First-principles data

With r²SCAN, we obtain for FeU2S5 (C2/c) (at 600 K) a frequency below which heat is carried in 100 nm grains (50%) of 42 cm-1 and a frequency below which heat is carried in 100 nm grains (90%) of 119 cm-1. With r²SCAN, we obtain for In₂Pd₂O₇ (Fd3̄m) (at 600 K) a frequency below which heat is carried in 100 nm grains (50%) of 74 cm-1 and a frequency below which heat is carried in 100 nm grains (90%) of 277 cm-1. With r²SCAN, we obtain for tristrontium tungstate (Sr₃WO₆) (R3̄) (at 300 K) a frequency below which heat is carried in 100 nm grains (50%) of 57 cm-1 and a frequency below which heat is carried in 100 nm grains (90%) of 149 cm-1. With r2SCAN+U, we obtain for infinite-layer SrFeO2 (P4/mmm) (at 600 K) a frequency below which heat is carried in 100 nm grains (50%) of 124 cm-1 and a frequency below which heat is carried in 100 nm grains (90%) of 391 cm-1. With r2SCAN+U, we obtain for OsCoBaO₆ (P312) (at 300 K) a frequency below which heat is carried in 100 nm grains (50%) of 64 cm-1 and a frequency below which heat is carried in 100 nm grains (90%) of 203 cm-1. Calculations on ZnGeAs2 (P-4m2) (at 600 K) with r²SCAN yield a frequency below which heat is carried in 100 nm grains (50%) of 71 cm-1 and a frequency below which heat is carried in 100 nm grains (90%) of 141 cm-1. With r²SCAN, we obtain for TaMnCoAl (F-43m) (at 300 K) a frequency below which heat is carried in 100 nm grains (50%) of 113 cm-1 and a frequency below which heat is carried in 100 nm grains (90%) of 265 cm-1. Calculations on CrGaPtO₆ (P4₂nm) (at 300 K) with r²SCAN yield a frequency below which heat is carried in 100 nm grains (50%) of 111 cm-1 and a frequency below which heat is carried in 100 nm grains (90%) of 223 cm-1. With r2SCAN+rVV10, we obtain for InBa₂SbO (P2₁/m) (at 300 K) a frequency below which heat is carried in 100 nm grains (50%) of 44 cm-1 and a frequency below which heat is carried in 100 nm grains (90%) of 108 cm-1. Calculations on SnHf₃O₈ (P2) (at 600 K) with r²SCAN yield a frequency below which heat is carried in 100 nm grains (50%) of 80 cm-1 and a frequency below which heat is carried in 100 nm grains (90%) of 301 cm-1. With r²SCAN, we obtain for InScO₃ (R3̄) (at 600 K) a frequency below which heat is carried in 100 nm grains (50%) of 84 cm-1 and a frequency below which heat is carried in 100 nm grains (90%) of 263 cm-1. Calculations on IrNiBiO₆ (P4₂nm) (at 300 K) with r2SCAN+U yield a frequency below which heat is carried in 100 nm grains (50%) of 80 cm-1 and a frequency below which heat is carried in 100 nm grains (90%) of 173 cm-1. Calculations on half-Heusler FeTaSb (at 300 K) with r²SCAN yield a frequency below which heat is carried in 100 nm grains (50%) of 109 cm-1 and a frequency below which heat is carried in 100 nm grains (90%) of 182 cm-1. With r2SCAN+U, we obtain for PdFe₂Ba₃O₉ (P3̄m1) (at 300 K) a frequency below which heat is carried in 100 nm grains (50%) of 78 cm-1 and a frequency below which heat is carried in 100 nm grains (90%) of 223 cm-1. With r2SCAN+rVV10, we obtain for Ga₃AsSe₃ (Cm) (at 300 K) a frequency below which heat is carried in 100 nm grains (50%) of 61 cm-1 and a frequency below which heat is carried in 100 nm grains (90%) of 104 cm-1. Calculations on YScS3 (Pnma) (at 600 K) with r²SCAN yield a frequency below which heat is carried in 100 nm grains (50%) of 72 cm-1 and a frequency below which heat is carried in 100 nm grains (90%) of 259 cm-1.